DFT results

Q: What does r2SCAN+rVV10 give for Sc3CF3 [R-3]?
A: The mean Bader charge (Sc) is 1.72 e, the mean Bader charge (C) is -2.33 e and the mean Bader charge (F) is -0.84 e.

Q: What does r²SCAN give for La₃Ta₂N₅Se₂ [I4/mmm, no. 139]?
A: The mean Bader charge (La) is 1.93 e, the mean Bader charge (Ta) is 2.57 e, the mean Bader charge (N) is -1.70 e and the mean Bader charge (Se) is -1.22 e.

Q: What does r²SCAN give for Y₂Ta₄In₃C₃ [C2/c, no. 15]?
A: The mean Bader charge (Y) is 1.65 e, the mean Bader charge (Ta) is 1.28 e, the mean Bader charge (In) is -0.78 e and the mean Bader charge (C) is -2.03 e.

Q: What does r²SCAN give for MnPd₆Pt₅ [Cmmm, no. 65]?
A: The mean Bader charge (Mn) is 1.04 e, the mean Bader charge (Pd) is 0.02 e and the mean Bader charge (Pt) is -0.24 e.

Task: estimate the r²SCAN result for Pd2Ag5Al [Pbam].
Answer: mean Bader charge (Pd) -0.71 e, mean Bader charge (Ag) -0.04 e and mean Bader charge (Al) 1.59 e

Q: What does r²SCAN give for Mo₄P₃ [Pnma, no. 62]?
A: The mean Bader charge (Mo) is 0.72 e and the mean Bader charge (P) is -0.97 e.

Task: estimate the r2SCAN+rVV10 result for Ag₂RuBr₄F₂ [C2/m, no. 12].
Answer: mean Bader charge (Ag) 0.57 e, mean Bader charge (Ru) 1.50 e, mean Bader charge (Br) -0.35 e and mean Bader charge (F) -0.62 e

Task: estimate the r²SCAN result for Pr₁₂Re₅C₁₅ [P-62m, no. 189].
Answer: mean Bader charge (Pr) 1.65 e, mean Bader charge (Re) 0.31 e and mean Bader charge (C) -1.42 e

Task: estimate the r²SCAN result for KSrBO₃ [P6₃/mmc, no. 194].
Answer: mean Bader charge (K) 0.84 e, mean Bader charge (Sr) 1.63 e, mean Bader charge (B) 2.39 e and mean Bader charge (O) -1.62 e

Task: estimate the r²SCAN result for Pd₆AuAl [P4/mmm, no. 123].
Answer: mean Bader charge (Pd) -0.28 e, mean Bader charge (Au) -0.18 e and mean Bader charge (Al) 1.83 e

Task: estimate the r2SCAN+rVV10 result for LaRhSb [P6₃/mmc, no. 194].
Answer: mean Bader charge (La) 1.59 e, mean Bader charge (Rh) -0.99 e and mean Bader charge (Sb) -0.60 e

Task: estimate the r²SCAN result for FeZn2Ga [I4/mmm].
Answer: mean Bader charge (Fe) 0.01 e, mean Bader charge (Zn) 0.00 e and mean Bader charge (Ga) 0.00 e